Simulation summary

crystal & case & theory & remark & E$_{t}$ − E$_{v}$ (0/-1), GaAs [eV] \\
\hline
near-interfacial oxygen vacancy in the HfO$_{2}$/GaAs(110) system & 0.8 Å into the amorphous HfO2 from interface 1, the upper (110) face of GaAs against HfO2, at a site bonded to 1 Ga + 2 Hf & HISS & one site in one model; a metastable level in HSE06; the glass itself may hold the carrier; not converged with the cell's size; the same calculation in HSE06 missed its lab check & 1.43 \\